| crystal | symmetry | theory | remark | E$_{form}$ [eV per atom] |
|---|---|---|---|---|
| ordered In$_{0.4}$Ga$_{0.4}$Al$_{0.2}$As | Imm2, orthorhombic | PET-OMAD-S+D3(BJ) (machine-learned potential) | - | -0.21 |
| ruthenium sesquisilicide | P-3m1, trigonal | OFR2 | - | -0.35 |
| ordered W$_{0.5}$Mo$_{0.5}$Rh | Pmm2, orthorhombic | rSCAN | doubtful: it includes the strain energy of another functional's geometry | -0.17 |
| Zr4BiAs3Se4 | Cm | r2SCAN | - | -1.18 |
| ordered Mg$_{0.75}$Hg$_{0.25}$S | P-43m, cubic | MS0 | - | -1.25 |
| V$_2$MoSi | P4$_2$/mmc, tetragonal | LAK | doubtful: it includes the strain energy of another functional's geometry | -0.44 |
| GaBP$_2$ | P3m1, trigonal | PET-OMAD-S (machine-learned potential) | - | -0.16 |
| Na$_3$TaSe$_2$S$_2$ | Fmm2, orthorhombic | r2SCAN | - | -1.23 |
| Co$_2$TaSi$_3$ | P-4m2, tetragonal | PET-OMat-S (machine-learned potential) | - | -0.44 |
| MgCd$_5$S$_4$TeSe | Cm, monoclinic | SevenNet-0 (machine-learned potential) | - | -0.70 |
| In4AuSb5 | Imm2 | r2SCAN | - | -0.12 |
| MgWCl$_6$ | R-3, rhombohedral | MACE-MPA-0 (machine-learned potential) | - | -1.24 |